Rh(CH2CHCCH2)Cp adsorbed on Rh(111); rev-vdW-DF2; shortest bond from adsorbate Rh to surface Rh 2.57 Å; shortest bond from adsorbate C to surface Rh 2.11 Å; longest Rh-C bond length within the adsorbate 2.25 Å; longest C-C bond length within the adsorbate 1.47 Å